{"formula": "Nb₂MoO₆", "sg": "P4₂/mnm", "case": "-0.75% uniaxial strain parallel to [001]", "xc": "PBEsol", "density of states within about 0.4 eV of the Fermi level [states/eV per atom]": 0.392, "energy relative to the unstrained cell [meV/atom]": 0.680, "uniaxial stress, positive in tension [GPa]": -2.345}
{"formula": "TiZrGe", "sg": "Cmcm", "xc": "PBEsol", "density of states within about 0.4 eV of the Fermi level [states/eV per atom]": 1.149, "shear modulus (Hill average) [GPa]": 66.59, "Young's modulus (Hill average) [GPa]": 171.0, "highest zone-centre vibration of the computed cell [cm⁻¹]": 295.0, "Poisson's ratio (Hill average)": 0.284, "longitudinal speed of sound in a polycrystal [km/s]": 5.798}
{"formula": "PdCo₂GeSi₂", "sg": "P4mm", "case": "P = 4 GPa", "xc": "PBEsol", "remark": "doubtful", "density of states within about 0.4 eV of the Fermi level [states/eV per atom]": 0.627, "spin polarisation near the Fermi level [%]": -19.75}
{"formula": "VSn₃S₄Se₄", "sg": "P3̄m1", "case": "-3% uniaxial strain parallel to [11̄00]", "xc": "PBE+D3(BJ)", "density of states within about 0.4 eV of the Fermi level [states/eV per atom]": 0.246, "spin polarisation near the Fermi level [%]": 61.37, "largest spin moment on one atom [μB]": 1.233, "energy relative to the unstrained cell [meV/atom]": 6.314, "uniaxial stress, positive in tension [GPa]": -3.063}
{"formula": "Ti₃ReS₄Se₄", "sg": "P6̄m2", "case": "keeping the Mo₃ReS₄Se₄ lattice", "xc": "PBE+D3(BJ)", "density of states within about 0.4 eV of the Fermi level [states/eV per atom]": 0.540, "spin polarisation near the Fermi level [%]": 7.18, "largest spin moment on one atom [μB]": 0.405}
{"formula": "CrNbVN₃", "sg": "P6̄2m", "xc": "PBEsol", "density of states within about 0.4 eV of the Fermi level [states/eV per atom]": 0.408, "spin polarisation near the Fermi level [%]": 29.08, "largest spin moment on one atom [μB]": 0.844}
{"formula": "HfTaNbC₃", "sg": "P3̄m1", "case": "P3̄m1 configuration, 33% heteroatomic pairs", "xc": "PBE", "density of states within about 0.4 eV of the Fermi level [states/eV per atom]": 0.300, "energy relative to the P3m1 order [meV/atom]": 2.863}
{"formula": "HfV₃Si₈", "sg": "Amm2", "case": "keeping the HfTi₃Si₈ lattice", "xc": "PBE", "density of states within about 0.4 eV of the Fermi level [states/eV per atom]": 0.588}
{"formula": "ordered Zr₀.₅Ti₀.₅H", "sg": "Pm", "case": "(001) biaxial strain, ε = +1.5%", "xc": "PBEsol", "density of states within about 0.4 eV of the Fermi level [states/eV per atom]": 0.655}
{"formula": "Os₃NiSb₃As₅", "sg": "Pm", "case": "(001)-plane biaxial strain: -3%, cell clamped out of plane", "xc": "rev-vdW-DF2", "density of states within about 0.4 eV of the Fermi level [states/eV per atom]": 0.254}
{"formula": "Re3NbS5Se3", "sg": "P3m1", "xc": "r2SCAN+D3(BJ)", "density of states within about 0.4 eV of the Fermi level [states/eV per atom]": 0.687}
{"formula": "Zr₄Hf₃N₇", "sg": "C2/m", "case": "(001) biaxial strain, ε = +3%", "xc": "r2SCAN+rVV10", "density of states within about 0.4 eV of the Fermi level [states/eV per atom]": 0.294}
{"formula": "PdNiAg2", "sg": "Pmmm", "case": "no spin", "xc": "PBE", "remark": "doubtful", "density of states within about 0.4 eV of the Fermi level [states/eV per atom]": 1.006}
{"formula": "Pt₆Au₅Zn", "sg": "P6̄m2", "xc": "PBEsol", "density of states within about 0.4 eV of the Fermi level [states/eV per atom]": 0.533}
{"formula": "WMo₂N₃", "sg": "P6₃/mmc", "xc": "r²SCAN", "density of states within about 0.4 eV of the Fermi level [states/eV per atom]": 0.455, "energy relative to the P-6m2 order [meV/atom]": -2.648}
{"formula": "LuCr4Al8", "sg": "I4/mmm", "case": "at 4 GPa", "xc": "TPSS", "density of states within about 0.4 eV of the Fermi level [states/eV per atom]": 0.728}